Calculated properties

Calculations on C₁₃H₁₆N₂O₄ [P1̄] with r²SCAN+rVV10 yield an energy above hull of 232 meV/atom, a cohesive energy of 4.77 eV/atom and a density of 1.41 g/cm³.

Calculations on LaIr₂AlB [Cmcm] with DFT-r2SCAN yield a states at Fermi level with spin-orbit coupling of 0.51 per eV per atom and a cohesive energy with spin-orbit coupling of 6.11 eV/atom.

With DFT-HSE06, we obtain for Sr₈AsP₃Cl₄ [R3̄m] a theoretical band gap of 2.09 eV.

With DFT-r2SCAN, we obtain for CuSO4 [C2/c] a mean electron mass of 21.00 electron masses.

With DFT-r2SCAN, we obtain for Sc2MgZn2 [P4/mbm] a colour CIELAB (L*) of 84, a colour CIELAB (a*) of -8, a colour CIELAB (b*) of 12 and a colour CIELAB (C*) of 15.

With DFT-r2SCAN, we obtain for CuAlGe2S6 [C2/c] an electron mass (at 28° from [101]) of 0.56 m_e, an electron mass (along b) of 0.70 m_e and an electron mass (at 12° from [10−1]) of 1.3 m_e.

Calculations on Sc₅TiAu₄ [P4/mmm] with DFT-r2SCAN yield an energy of formation of -0.66 eV per atom.

With DFT-r2SCAN, we obtain for K₂CuCdF₆ [P4/mmm] an energy of formation of -2.51 eV per atom.

Calculations on Rb₂Al₂P₂O [C2/m] with DFT-r2SCAN yield an energy above hull of 4 meV/atom, a cohesive energy of 3.94 eV/atom and a density of 3.18 g/cm³.

Calculations on TiNbAl₂ [I4̄m2] with DFT-r2SCAN yield a colour CIELAB (L*) of 78, a colour CIELAB (a*) of 0.00, a colour CIELAB (b*) of -2 and a colour CIELAB (C*) of 2.

Calculations on TiNb2Te4Se2 [R3m] with r²SCAN+rVV10 yield a net moment of 0.18 μB per atom.

Calculations on Li₂GeWO₆ [R3] with DFT-r2SCAN yield an electron density of states mass of 1.6 m_e, an effective density of conduction states at 300 K of 5.1e+19 per cm³, a distance to the next conduction band of 1.17 eV, a hole mass of 3.5 m_e, a hole density of states mass of 9.3 m_e and an effective density of valence states at 300 K of 7.2e+20 per cm³.

Calculations on Bi₂ZnNiO₆ [P2₁/c] with r²SCAN+U yield an energy of formation of -1.22 eV per atom.

Calculations on Ca2CuAu3Zn4 [P-4m2] with DFT-r2SCAN yield a mean Bader basin volume (Ca) of 14.1 Å³, a mean Bader basin volume (Cu) of 16.8 Å³, a mean Bader basin volume (Au) of 27.5 Å³ and a mean Bader basin volume (Zn) of 16.0 Å³.

Calculations on Mo₂CoNi₆ [C2/m] with DFT-r2SCAN yield a states at the Fermi level per eV per atom of its element (Mo 4d) of 1.12, a states at the Fermi level per eV per atom of its element (Co 3d) of 0.82 and a states at the Fermi level per eV per atom of its element (Ni 3d) of 0.85.

With DFT-r2SCAN, we obtain for Zr₃C₂ [P3̄m1] a reflectance (450 nm) of 38 %, a reflectance (550 nm) of 40 %, a reflectance (633 nm) of 46 % and a reflectance (650 nm) of 47 %.

With DFT-r2SCAN, we obtain for Cu3In [I4/mmm] a plasma frequency of 9.19 eV, a rms Fermi velocity of 12.9 ×10⁵ m/s, a resistivity times mean free path of 7.59 ×10⁻¹⁶ Ω m², a lowest plasma frequency of 9.07 eV, a highest plasma frequency of 9.43 eV and a resistivity times mean free path along best axis of 7.29 ×10⁻¹⁶ Ω m².

With DFT-r2SCAN, we obtain for Hf3PdAl3Si2 [P-62m] a states at the Fermi level per eV per atom of its element (Hf 5d) of 1.23, a states at the Fermi level per eV per atom of its element (Pd 4d) of 0.20, a states at the Fermi level per eV per atom of its element (Al 3p) of 0.19 and a states at the Fermi level per eV per atom of its element (Si 3p) of 0.17.

Calculations on ScPtZn₃ [Pm3̄m] with DFT-r2SCAN yield a unscreened plasma energy of free electrons of 3.17 eV, a lowest plasmon of 14.06 eV, a plasmonic quality −ε1/ε2 at 633 nm of 0.35, a sunlight absorbed by an opaque piece of 41 %, a daylight through a 10 nm film of 34 % and a mean interband ε2 from 800 to 2500 nm of 42.

With DFT-r2SCAN, we obtain for SrCa₂WO₆ [R3] an elastic constant (C15) of 14.1 GPa.

Calculations on Ca₂Pd₃Bi₂ [C2/m] with DFT-r2SCAN yield a field gradient Vzz (Ca) of -1.30 ×10²¹ V/m², a field gradient's asymmetry (Ca) of 0.88, a quadrupole coupling size (Ca) of 1.28 MHz, a highest NQR line (Ca) of 0.252 MHz, a field gradient Vzz (Bi) of -31.2 ×10²¹ V/m² and a field gradient's asymmetry (Bi) of 0.81.

Calculations on HfTa₂Ru₃ [P4/mmm] with DFT-r2SCAN yield an electrons per atom (filled shells, Hf 5d) of 2.9, a band centre from the Fermi level (filled shells, Hf 5d) of -3.52 eV, an electrons per atom (filled shells, Ta 5d) of 3.7, a band centre from the Fermi level (filled shells, Ta 5d) of -3.73 eV, an electrons per atom (filled shells, Ru 4d) of 7.3 and a band centre from the Fermi level (filled shells, Ru 4d) of -3.58 eV.

Calculations on PbTiSiO₅ [C2/c] with DFT-r2SCAN yield a mean Bader charge (Pb) of 1.49 e, a mean Bader charge (Ti) of 2.39 e, a mean Bader charge (Si) of 3.30 e and a mean Bader charge (O) of -1.44 e.

With DFT-r2SCAN, we obtain for Sr₂MgRh₄Sn₃ [P4̄m2] a states at Fermi level with spin-orbit coupling of 0.43 per eV per atom.

Calculations on Mg₂PdSi₂ [P4/mbm] with DFT-r2SCAN yield a permittivity at 633 nm (ε1) of 18 and a permittivity at 633 nm (ε2) of 21.

Calculations on SrCeMoN₄ [P2₁/m] with DFT-r2SCAN yield a volume of 17.1 Å³ per atom.

Calculations on Mg₇Cu₂Ga₂ [C2/m] with DFT-r2SCAN yield a mean Bader charge (Mg) of 1.32 e, a mean Bader charge (Cu) of -1.81 e and a mean Bader charge (Ga) of -2.80 e.

With DFT-r2SCAN, we obtain for SrAl₂P₂ [P6₃/mmc] an electron density of states mass of 1.5 m_e, an effective density of conduction states at 300 K of 4.8e+19 per cm³, a distance to the next conduction band of 0.00 eV, a hole mass of 0.25 m_e, a hole density of states mass of 0.33 m_e and an effective density of valence states at 300 K of 4.7e+18 per cm³.

Calculations on BaAu₂F₁₂ [P1] with DFT-r2SCAN yield a r2SCAN gap without the coupling of 2.45 eV.

Calculations on MgTi₂W [P4/mmm] with DFT-r2SCAN yield a field gradient Vzz (Mg) of -0.53 ×10²¹ V/m², a field gradient's asymmetry (Mg) of 0.00, a quadrupole coupling size (Mg) of 2.55 MHz, a highest NQR line (Mg) of 0.765 MHz, a field gradient Vzz (Ti) of 2.42 ×10²¹ V/m² and a field gradient's asymmetry (Ti) of 0.00.

Calculations on YTi₂Zn₉ [R3̄m] with DFT-r2SCAN yield a states at the Fermi level per eV per atom of its element (Y 4d) of 0.59, a states at the Fermi level per eV per atom of its element (Ti 3d) of 0.86 and a states at the Fermi level per eV per atom of its element (Zn 3d) of 0.008.

With r²SCAN+U+rVV10, we obtain for LiIn₂CrBr₆ [P2₁/c] an energy above hull of 56 meV/atom and a density of 4.69 g/cm³.